Computed values

r2SCAN predicts that YMgPt4Al2 [R-3m, rhombohedral] has a Bader volume averaged over Y sites of 14.8 Å³, a Bader volume averaged over Mg sites of 4.6 Å³, a Bader volume averaged over Pt sites of 26.0 Å³ and a Bader volume averaged over Al sites of 6.1 Å³.
r2SCAN predicts that Rb4IrO6 [R-3c, rhombohedral] has a spontaneous magnetization of 0.055 T and a P(EF) of 99 %.
r2SCAN predicts that ordered Na0.5Li1.5Ge [Pnma, orthorhombic] has a ΔHf of -0.35 eV per atom.
r2SCAN gives Na3Sc2InS6 [C2/m, monoclinic] an energy separation ΔE to the next valence band of 0.00 eV.
r2SCAN+rVV10 predicts that Fr2EuAgBr6 [Fm-3m, cubic] has a mean atomic volume of 35.6 Å³ per atom.
r2SCAN gives Ti6AlSn [P-6m2, hexagonal] a λ at the reflectance dip of 410 nm and a reflectance at the dip of 48 %.
r2SCAN+rVV10 shifted to the HSE06 gap predicts that C10H24AlN3 [P-1] has a direct absorption edge (α = 1 μm⁻¹) of 6.01 eV, a calculated offset of the absorption onset above the band gap of 0.42 eV, a direct absorption edge (α = 10 μm⁻¹) of 6.38 eV, an absorption coefficient at 589 nm from direct transitions of 0.00 per μm and a theoretical maximum power conversion efficiency of a 0.5 μm thick solar cell from direct absorption of 0.0 %.
r2SCAN gives La4AgGa [P4/mcc, tetragonal] an average Bader charge of La of 0.53 e, an average Bader charge of Ag of -0.93 e and an average Bader charge of Ga of -1.17 e.
r2SCAN+rVV10 gives Rb3Y2PaTe6 [C2/m, monoclinic] an electronic density of states at the Fermi level N(EF) of 0.56 per eV per atom.
r2SCAN predicts that La2MgZn4Ge3 [P-4m2, tetragonal] has a mean atomic volume of 20.0 Å³ per atom.
r2SCAN predicts that Sc4AgIn3 [P4/mmm, tetragonal] has a magnetic moment per atom of 0.00 μ_B/atom.
r2SCAN gives KScTe2O8 [C2/c] an average Bader charge of K of 0.87 e, an average Bader charge of Sc of 2.18 e, an average Bader charge of Te of 3.43 e and an average Bader charge of O of -1.24 e.